Formula & System & Method & Remark & Result \\
\hline
a parallel bilayer of WSi2N4 in AbBcBbA AbBcBbA stacking & under a vertical pressure of 2 GPa, sites lettered from the bottom, anions in capitals & rev-vdW-DF2 & not checked against measurements & energy (enthalpy) relative to AbBcBbA BcCaCcB stacking 99.20 meV per unit cell; interlayer spacing d (between the facing atomic planes) 3.266 Å \\
the reaction MoO2Br2* → MoOBr2* + O* on Mo(321) precovered with 7.2 CO per nm² & 1.11 nm² cell & harmonic transition-state theory on optB88-vdW//rev-vdW-DF2 & the same calculation in rev-vdW-DF2 missed its lab check on clean surfaces' barriers; the layer rearranges into a higher form than its reference, and a lower one may exist; may be too fast, as any rise to the separated fragments isn't counted & common logarithm of the reaction probability per surface collision from the gas phase at 300 °C, layer blocking not included 0.0 \\
zircon-type HfSiO$_{4}$ & P$_{\mathrm{Si}}$-B$_{\mathrm{Si}}$ associate, in its lowest form at each charge & DD-r²SCAN & not checked against measurements & algebraically smallest eigenvalue of P$_{ij}$, the elastic dipole tensor, in the 0 charge state (positive if the crystal expands) -21.1 eV; median of the three elastic dipole tensor eigenvalues for the defect with charge 0 (positive when the crystal tends to expand) -11.1 eV; largest eigenvalue of the defect force-dipole tensor at charge 0 (positive when the defect expands the lattice) -10.8 eV \\
COS adsorbed on Si(111), with one H on each top Si atom & coverage 0.87 per nm², intact & HSE06-D3//r²SCAN+rVV10 & not checked against measurements & energy of adsorption, negative when adsorption is favorable -0.23 eV \\
fluorinated monoclinic HfO$_{2}$(001) surface with 7.6 bridging F atoms per nm² & F atom (bonded to Hf of the surface) of reacted MoF6 (split into F5Mo (on Hf and O) and F (on Hf)), coverage 0.95 per nm² & r²SCAN ΔSCF on r²SCAN+rVV10 geometries & not checked against measurements; one of several forms of this termination; the surface is metastable, as it has a lower form; other products may be lower & F 1s core-electron binding energy shift (ΔCEBE) relative to F bound to Mo in an isolated MoF$_{6}$ molecule -3.22 eV; F 1s binding-energy shift excluding final-state relaxation, relative to F bound to Mo in gaseous MoF$_{6}$ -2.35 eV; screening contribution to the F 1s binding energy shift with respect to F bound to Mo in gaseous MoF$_{6}$ -0.87 eV \\
aqueous oxidation of the Si-Si bond of SiH2(NH2)-SiH3 (a cluster model of silicon-rich nitride) by H2O2 & 3 further explicit waters, etchant at 1 mol/L, multistep oxidation & LC-ωPBE-D3(BJ)/SMD//B3LYP-D4 & this method missed its lab check; the change with temperature is unreliable; probably overstates the barrier, as another protonated group would leave first & base-10 logarithm of the per-bond Eyring rate in s⁻¹ at 80 °C and an etchant concentration of 1 mol L⁻¹ -0.1 \\
Pd_4/θ-TaN(0001) with 1 ML NH occupying the next N sites & lowest flat-lying form & PBEsol & a lower flat form between the capping groups may have been missed; an idealized termination & d$_{min}$(Pd-Pd) in the cluster 2.52 Å; shortest adsorbate–H(surface) distance 1.92 Å; net Bader charge of the cluster -0.37 e; Hirshfeld net spin population N↑ − N↓ of the cluster 1.0 μ_B; metal–support adhesion energy of the whole cluster, with the free cluster held in its adsorbed shape (positive if bound) 1.42 eV \\
a-GeS$_{2}$ & one triplet O2 molecule, at one cell's bottleneck, centred 2.42 Å from the nearest atom of the undisturbed glass, closest contact O to S 2.88 Å & rev-vdW-DF2 on r²SCAN+rVV10 geometries & not checked against measurements; a learned potential made the glass; the search can miss sites where the gas takes an electron or reacts; one of the path's saddles is unconfirmed, so the barrier may be too low & activation energy of permeability (peak of the lowest-barrier path across the glass, gas-phase reference) 0.41 eV; percolation barrier for diffusion through the glass, measured from the deepest site 0.63 eV \\
Sn_Ga substitutional defect near the amorphous SiO$_{2}$–amorphous InGaZnO$_{4}$ interface, model 2 & 4.8 Å into the amorphous InGaZnO4 from interface 1, at a site bonded to 5 O & HSE06 & one site in one model & total spin moment in charge state +1 0.00 μ_B; shortest bond length of the Sn atom, to O, charge state +1 1.962 Å; IAO atomic charge of Sn for the defect in charge state +1 1.76 e \\
cubic diamond (C) & Cu$_{\mathrm{C}}$ center, neutral, 3 unpaired electrons & PBEsol (partly with r²SCAN force constants) + T-matrix & not checked against measurements; leaves out scattering by the defect's spin or reorientation; from a small supercell, whose images affect the defect strongly & minimum resonant phonon-scattering frequency, sharp or broad, from the phase shifts δ(ω) 7.1 THz \\
a-In-Ga-O (cation ratio In:Ga = 2:1) & O atom (neighbours Ga at 1.86 Å (which has 4 O), In at 2.25 Å (5 O), In at 2.35 Å (6 O), In at 2.41 Å (6 O); 2.4 Å from the defect) at an O vacancy (charge 0; the missing O was bonded to 1 In and 2 Ga; nearest metals Ga at 1.7 Å, Ga at 2.0 Å, In at 2.4 Å, In at 2.9 Å and Ga at 3.7 Å) & r2SCAN & such values missed their lab check; a learned potential made the glass; it may ionize in a larger cell; the sign means little, as η is near 1 & C_Q(¹⁷O) -3.57 MHz; quadrupole asymmetry parameter η 0.94 \\
the reaction Al(CH3)2Cl* → Al(CH3)2* + Cl* on Al-terminated Al3Ta(110) precovered with 7.2 Br per nm² & 1.4 nm² cell & harmonic transition-state theory on RPBE//rev-vdW-DF2 & the surface itself rearranges; the layer rearranges into a lower form than its reference; the layer has a lower arrangement that the search missed; counts from the reactant's rearranged layer; may include a further rebuilding of the surface; may be too fast, as any rise to the separated fragments isn't counted; the reactant is unbound in this method, so this means little & log10 of the forward rate constant in s⁻¹ at 200 °C 7.2; log10 of the forward rate constant in s⁻¹ at 300 °C 8.2; log10 of the forward rate constant in s⁻¹ at 400 °C 8.9 \\
α-cristobalite SiO2(101) with 4.9 single silanols per nm² & band of the N-H stretch of NH bonded to Mo and N (mixed with the symmetric N-H stretch of weakly hydrogen-bonded NH2 bonded to N; one mode per cell) at the reacting site after the step O-MoCl4* + N2H4 → O-MoCl3(NHNH2)* + HCl (earlier: MoCl5 binds at O-H and loses Cl as HCl), 1.6 nm² cell & PBEsol & not checked against measurements; the product may have lower forms & out-of-plane IR intensity per cell 0.1 km/mol \\
the reaction C2* → 2 C* on Al/Co-terminated CoAl(110) precovered with 3.3 I per nm² & 0.91 nm² cell & rev-vdW-DF2 & the barrier may be too high, as the path starts above the reactants' lowest state; the saddle has no imaginary mode on a rigid slab; the surface itself rearranges & breaking C–C bond length in the transition state 1.97 Å; ΔZPE‡ (forward) -0.03 eV \\
clean Pd(111) & surface Pd atom (bonded to H and 9 Pd, and to Si of the adsorbate; 0.1 Å above the adsorbate-free surface's top heavy atom) beside reacted SiH4 (split into SiH (on Pd) and 3 × H (on Pd)), coverage 0.95 per nm² & r²SCAN ΔSCF on r²SCAN+rVV10 geometries & its lab check passed, but had no case like this; other products may be lower & BE(Pd 3d5/2) relative to the Fermi edge with single-line experimental calibration 336.11 eV; Pd 3d5/2 core-level shift with respect to the substrate line 1.03 eV; initial-state contribution to the substrate-referenced palladium 3d5/2 binding-energy shift 0.42 eV; Pd 3d5/2 final-state shift vs. the substrate line 0.61 eV \\
(2×1)-reconstructed Ge(100) surface with one Ge–SH and one Ge–H per dimer, all Ge–SH on the same side of the row & Cl atom (in Cl3Ti; bonded to Ti; accepting an H bond from S; one of 3 alike) of the adsorbed product of the step S-H* + TiCl4 → S-TiCl3* + HCl, coverage 0.78 per nm² & HSE06 ΔSCF on r²SCAN+rVV10 geometries & not checked against measurements; the product may have lower forms; less sure, as electrons probably drifted into a level that the hole pulls down & Cl 2p3/2 core-electron binding energy shift (ΔCEBE) relative to Cl bound to Ti in an isolated TiCl$_{4}$ molecule -1.84 eV \\